Within r2SCAN meta-GGA, N-doped Pca2₁ ZrO₂ with N substituting on 3.12% of the anion sublattice and compensating O vacancies on 1.56% of O sites (zero external stress, Zr₃₂O₆₁N₂ periodic cell, one domain, index 1 for the long axis and 3 for the polar axis, pointing along P relative to fluorite) (remark: not checked against measurements) is found to have an e33 of -1.09 C/m2, an e31 of -1.58 C/m2, an e32 of -1.65 C/m2, an e15 of -0.23 C/m2 and an e24 of 0.71 C/m2. Within DD-PBE0 on HSE06 geometries, Bᵢ in monoclinic HfO₂ [P2₁/c] (charge 0, spin 1/2, about C1 symmetry, nucleus: Hf with 7 O at 2.04 to 2.23 Å, 2.97 Å from the atom with the most spin) (remark: this charge is never the stable one) is found to have an atomic spin population (Voronoi partitioning) of 0.017 electrons. Within RPBE-D3//r²SCAN+rVV10, BuOH adsorbed on diamond(100)-(2×1), with one H on each dimer atom (non-dissociative adsorption, θ = 0.99 nm⁻²) (remark: not checked against measurements) is found to have an electronic adsorption energy ΔE_ads, exothermic negative of -0.39 eV. Within r²SCAN with half a core hole, an O atom (neighbours Zn at 1.92 Å (which has 4 O), Zn at 1.95 Å (4 O), Zn at 1.99 Å (4 O), Zn at 2.03 Å (4 O); 3.13 Å from the defect) at an O vacancy (charge +2; the missing O was bonded to 2 In and 2 Zn; nearest metals In at 2.2 Å, In at 2.4 Å, Zn at 2.7 Å, Zn at 2.9 Å and Zn at 3.1 Å) in InGaZnO₄ (amorphous, quench rate = 270 K/ps) (broadened by 1 eV, energy scale aligned to the experimental peak of ZnO) (remark: such values missed their lab check; a learned potential made the glass) is found to have an O K-edge XANES onset energy at σ = 0.25 Mb of 532.57 eV, an E_centroid (O K-edge XAS, 528–548 eV) of 538.82 eV, an oxygen K-edge absorption peak energy (1st of 2 peaks) of 535.8 eV and an O K-edge XAS peak position (peak 2 of 2) of 540.6 eV. The reaction HF(g) → HF(surface, split or whole) on restructured a-Al₂O₃ with OH groups after adsorption of 7.2 HF molecules per nm² (1.11 nm² supercell) was studied in r²SCAN+rVV10 (remark: not checked against measurements; a rebuilt layer, which a real surface needn't reach; one patch of a glass that a learned potential made), where its mean energy change of the reaction on going from zero to this coverage equals -1.37 eV and its mean reaction energy between 5.4 nm⁻² and this coverage equals -1.07 eV. Within rev-vdW-DF2, the HI adsorbate on Mo(110) (remark: some starts fell apart, so it may be short-lived) is found to have a d(I_ads–Mo_surf), shortest of 2.81 Å and an I-H bond length of the adsorbed species of 1.73 Å. Within r²SCAN+rVV10, the reaction Mo(CO)5* + H2 → Mo(CO)4(H2)* + CO on AlN(0001), with NH2 on three in four of the top Al atoms and NH3 on the rest, carrying the product of Mo(CO)6 → Mo(CO)5* + CO (surface cell area 1.00 nm²) (remark: the polar slab has an unscreened field; the saddle may be that of another motion) is found to have a Bader charge on the reacting Mo atom in the transition state of 1.35 e and a Bader charge on the reacting C atom in the transition state of 1.19 e. a SrTiO₃-based perovskite alloy with 2 La on the Sr sublattice and 2 Al on the Ti sublattice per 8 formula units (one quasi-random cell, stress-free, space group Amm2, pseudocubic axes a ≤ b ≤ c) was studied in DFT-LDA (remark: the same calculation in PBEsol on the r2SCAN+rVV10 structure missed its lab check), where its optical relative permittivity parallel to a equals 5.79, its high-frequency dielectric constant along b equals 5.74 and its optical dielectric constant along the c axis equals 5.74. Au_Ga in zinc-blende GaAs (charge state -2) was studied in GGA-PBEsol (remark: from a small supercell, whose images affect the defect strongly), where its diagonal element of the isotropic on-site force-constant matrix of Au equals 6.8 eV/Å². the gas-phase reaction CF3I → CF3 + I was studied in a collision-limit estimate on PBE0-D3(BJ) (remark: not checked against measurements), where its upper-bound log10 k(p→∞) at 200 °C, with k in s⁻¹ equals -6.5, its upper-bound log10 k(p→∞) at 300 °C, with k in s⁻¹ equals -2.5 and its upper-bound log10 k(p→∞) at 400 °C, with k in s⁻¹ equals 0.4. a single P-for-Si substitution 0.5 Å deep in the Si/Ti-terminated C54-TiSi₂(131) slab (shortest axis a, longest axis c) was studied in rev-vdW-DF2, where its signed vertical distance of P above the clean slab's top atoms equals -0.52 Å, its P offset from the lattice site equals 0.05 Å, its r(P–nearest Ti) equals 2.49 Å, its r(P–nearest Si) equals 2.51 Å, its P Bader charge equals -1.02 e and its maximum relaxation distance of any host atom equals 0.13 Å. Within r²SCAN+rVV10, the band of the antisymmetric deformation of CH3 bonded to N (mixed with the antisymmetric deformation of CH3 bonded to C; scissor of CH2 bonded to C and N; 7 modes per cell) at the reacting site after the step O-H* + Hf(NEtMe)4 → O-Hf(NEtMe)3* + HNEtMe on SiO₂(101) (α-cristobalite, 4.9 single silanols/nm²) (1.6 nm² surface cell) (remark: not checked against measurements; the product may have lower forms) is found to have an out-of-plane IR intensity per cell of 9.9 km/mol. polar orthorhombic Hf₀.₅Zr₀.₅O₂ whose cation sites are 3.12% Al and 3.12% Y, with 1.56% of the O sites vacant to compensate (σ = 0, Hf₁₅Zr₁₅AlYO₆₃ SQS (one configuration), homogeneous P reversal through Pbcm, O anions traversing the metal planes) was studied in r²SCAN+rVV10 (remark: this method missed its lab check; real films switch at far lower fields), where its forward-switching intrinsic Ec, from the steepest gradient of the energy–polarization path equals 14.0 MV/cm and its theoretical intrinsic coercivity from the steepest slope of the polarization-reversal path, backward equals 13.7 MV/cm. Within optB88-vdW//r²SCAN+rVV10, the reaction [C2H3O2]* + Ti(NMe2)4 → NMe2* + [C2H3O2]Ti(NMe2)3* (Ti(NMe2)4 = tetrakis(dimethylamido)titanium) at a full inhibitor layer of acetic acid (bound by AcOH → C2H3O2* + ½ H2; 7.6 per nm²) on pristine Ru(0001) (surface cell area 1.57 nm²) (remark: not checked against measurements; a surface atom is drawn up, over an unknown barrier; from a constrained structure, not a true saddle; its electronic state is in doubt) is found to have a TS energy relative to separated reactants of 5.16 eV and an activation energy Ea referenced to the adsorbed state of 5.91 eV. Zn-Hf co-doped wurtzite AlN with 8.33% Zn and 8.33% Hf on the cation sites (zero stress, one Al₄₀Zn₄Hf₄N₄₈ SQS supercell, best unconstrained minimum-energy path found for switching 48 f.u.) was studied in r²SCAN+rVV10, where its transition-state volume per cation equals 22.01 Å3, its axial ratio c/a at the transition state equals 1.584 and its calculated band gap Eg (at the transition state) equals 2.9 eV. A freestanding [100]-oriented nanowire, 1 nm in diameter, of cubic Ir [Fm3̄m] (21 atoms per period) was studied in PBEsol on rescaled r²SCAN geometries (remark: not checked against measurements), where its excess energy with respect to bulk at 0 K equals 1.257 eV/atom and its surface excess energy based on nominal area at 0 K equals 3.54 J m-2. gaseous GaMe(OMe)2 (name: dimethoxo(methyl)gallium) was studied in binary-encounter-Bethe (BEB) theory on Hartree-Fock orbitals with an ωB97M-V threshold (remark: not checked against measurements), where its total electron impact ionisation cross-section at 10 eV equals 0.0198 Å², its total electron impact ionisation cross-section at 12 eV equals 0.272 Å², its total electron impact ionisation cross-section at 15 eV equals 1.29 Å², its total electron impact ionisation cross-section at 20 eV equals 4.09 Å², its total electron impact ionisation cross-section at 30 eV equals 8.59 Å² and its total electron impact ionisation cross-section at 50 eV equals 12.8 Å². anatase-type TiO₂ with Ti-site co-doping by 1 Al and 1 P per 16 formula units (relaxed to zero stress, lowest-energy configuration sampled) was studied in r²SCAN+rVV10 (remark: this method missed its lab check; the rutile cell can't hold a distortion that may lower it; these methods wrongly put other TiO2 phases below rutile), where its ΔE_tot w.r.t. the rutile-type phase equals 9.8 meV per formula unit. Randomly placed interstitial H atoms in Co [P63/mmc] (6.2 per 100 lattice sites, begun with parallel moments, atoms at rest, averaged over directions) was studied in LDA + Kubo-Greenwood on PBEsol geometries (remark: not checked against measurements; the extrapolation to zero broadening is over 20% unsure; may be somewhat high, as the method gives the perfect crystal a resistivity too; functionals differ widely on it), where its residual resistivity ρ_↑ of the spin channel parallel to the initial magnetic moments equals 9.7 μΩ·cm and its spin-down residual resistivity (spin antiparallel to the initial moments) equals 9.9 μΩ·cm. V_Al in tetragonal Al₃Ta [I4/mmm] (D0_22 structure) was studied in RPBE + transition-state theory with r²SCAN vibrations (remark: the same calculation in r2SCAN missed its lab check on diffusion in compounds), where its base-10 logarithm of the c-axis defect diffusivity in cm²/s at 300 °C equals -11.8. Within HSE06 hybrid DFT, the C_O-N_O associate in m-ZrO₂ (lowest-energy structure taken separately for each charge) (remark: the supercell may bias an open shell's anisotropy; not checked against measurements) is found to have a formation energy change ΔE_form at the VBM for defect charge +2 and a -1.5% hydrostatic change in cell volume of 34 meV, a formation energy change ΔE_form at the VBM for defect charge +2 and a +1.5% hydrostatic change in cell volume of -77 meV, a formation energy at -2% (001) biaxial strain relative to the unstrained crystal, charge state +2, Fermi level at the valence band maximum of 11 meV, a formation energy at +2% (001) biaxial strain relative to the unstrained crystal, charge state +2, Fermi level at the valence band maximum of -118 meV, a formation energy relative to the unstrained crystal at -1% strain under [100] uniaxial stress, charge +2, Fermi energy at the valence band edge of -8 meV and a formation energy relative to the unstrained crystal at +1% strain under [100] uniaxial stress, charge +2, Fermi energy at the valence band edge of -6 meV. carbon atom replacing tellurium in a free-standing 2H-MoTe₂ monolayer was studied in HSE06 hybrid DFT (remark: such sites, shapes and spins missed their lab check), where its spin magnetic moment per supercell, charge state -1 equals 1 μB, its dNN(C–Mo), q = -1 equals 2.01 Å, its net atomic charge of C from Bader analysis, charge state -1 equals -1.05 e, its spin magnetic moment per supercell, charge state -2 equals 0.0 μB, its dNN(C–Mo), q = -2 equals 1.97 Å and its net atomic charge of C from Bader analysis, charge state -2 equals -1.08 e. Within HSE06 on r²SCAN geometries, a Zn atom (bonded to 4 O; 3.90 Å from the defect) at interstitial H (charge -1; as a hydroxyl; nearest metals Zn at 2.5 Å, Ga at 2.6 Å, Zn at 2.6 Å, Zn at 2.6 Å and Zn at 2.6 Å) in amorphous Ga-Zn-O with Ga:Zn = 1:1 (remark: such values missed their lab check; a learned potential made the glass; it may ionize in a larger cell; metals trap two of the electrons, and in HSE06 such forms are almost never as stable as charge +1; includes a lasting rearrangement of the glass) is found to have a C_Q(⁶⁷Zn) of -31.2 MHz. Within rev-vdW-DF2, nickel atom replacing hafnium in a free-standing 1T-HfS₂ monolayer (remark: such values missed their lab check) is found to have an acceptor ionization energy (0/1-) of 0.77 eV, an Ec − ε(0/1-) of 0.45 eV, an ε(0/-1) vs. vacuum of -5.75 eV, an ε(1-/2-) − Ev of 1.34 eV, an Ec − ε(1-/2-) of -0.12 eV and an ε(-1/-2) vs. vacuum of -5.18 eV. gaseous CuO2 (name: copper dioxide) was studied in ωB97M-V//ωB97X-D3(BJ) (remark: a ground state's spin is unsure), where its E(cation, rearranged minimum) − E(cation, neutral geometry) equals -0.53 eV and its energy change on structural relaxation of the anion after vertical electron attachment equals 0.00 eV. The etch step Cl2(g) → Cl (near the surface, with no covalent bond to it) + Cl (on a further Si), with none of the surface's bonds parted (the first reaction of Cl2 near the Si-Ge back bond of (*Ge)SiCl3; once the site has reacted with 2 Cl2; Ge in place of three of the site's Si neighbours) on Cl-terminated Si(100)-(2×1), one Cl per dimer atom (1.18 nm² supercell) was studied in rev-vdW-DF2//r²SCAN+rVV10 (remark: r2SCAN+rVV10 missed its lab check on barriers; a higher saddle may lie on the way; another bond may react more easily; includes the strain of a crowded layer), where its activation energy Ea, referenced to the adsorbed state equals 1.15 eV, its TS energy relative to separated reactants equals 0.96 eV and its overall barrier (largest rise from any state to a later one) equals 1.17 eV. Within PBE0-D3(BJ)//ωB97X-D3(BJ), the gas-phase dissociation SiF4(NHMe2) → SiF3(NHMe2) + F (remark: not checked against measurements) is found to have a 0 K bond dissociation energy of 6.53 eV. Within PBEsol ΔSCF on r²SCAN+rVV10 geometries, a Zr atom (bonded to 4 Cl, and to O of the surface) of intact adsorbed ZrCl4 on clean MgO(100) (adsorbed at a surface density of 0.71 × 10¹⁴ per cm²) (remark: not checked against measurements; a bond of the surface opens; less sure, as electrons probably drifted into a level that the hole pulls down; less sure for a transition metal in a compound) is found to have a Zr 3d5/2 chemical shift referenced to the zirconium atom bonded to 4 Cl in the free ZrCl₄ molecule of -2.45 eV. CO adsorbed on the Si-terminated CoSi₂(111) surface was studied in r²SCAN+rVV10//rev-vdW-DF2 (remark: the same calculation in rev-vdW-DF2 missed its lab check), where its adsorbate binding energy (negative = attractive) equals -1.75 eV and its E_f [CH₄(g)/H₂O(g)/H₂(g) reference] equals 1.32 eV. An O atom (bonded to 2 Si at 1.67 to 1.73 Å and 1 In at 2.26 Å; 5.1 Å from the defect's centre; 1.8 Å into the amorphous SiO2 from the interface) at an O vacancy (charge 0; 0.4 Å into the amorphous SiO2 from the interface) in a stack of amorphous SiO2 on amorphous InGaZnO4 (model 2) was studied in PBEsol ΔSCF on HSE06 geometries (remark: atoms' shifts narrowly missed their lab check; one small model of the interface; includes a wider rearrangement of the stack; includes this model's interface dipole), where its O 1s binding energy shift relative to the average inside the defect-free amorphous InGaZnO₄ equals 2.16 eV, its O 1s initial-state shift with respect to the average binding energy in the interior of the amorphous InGaZnO₄ without the defect equals 0.94 eV and its final-state shift ΔEFS(O 1s) vs. the mean line inside a-InGaZnO₄ without the defect equals 1.22 eV. rutile TiO₂ with 2 Ti replaced by Ca and 2 oxygen vacancies in a supercell of 8 formula units (lowest arrangement found, stress-free, space group Amm2, the ideal rutile cell's axes a ≤ b, single domain at 0 K and fixed strain) was studied in GGA-PBEsol (remark: the same calculation in r2SCAN+rVV10 missed its lab check; the rutile cell is probably only metastable; the rutile cell is partly reconstructed; its symmetry isn't settled; undoped rutile TiO2 comes out much too soft), where its smallest principal value of the zero-frequency dielectric tensor equals 10.7, its second-largest principal static dielectric constant equals 29.7 and its static dielectric constant εs (largest principal component) equals 30.0. a single Cl-for-O substitution in an amorphous oxide with cation composition In:Ga:Zn = 1:3:2 (for EF at the conduction band minimum and ½Cl₂ and ½O₂ reservoirs, at the oxygen site formerly bound to gallium at 1.82 and 1.88 Å and zinc at 1.94 Å) was studied in HSE06 hybrid DFT (remark: a learned potential made the glass; not checked against measurements; one site in one model), where its defect formation energy, q = +1 equals 2.32 eV.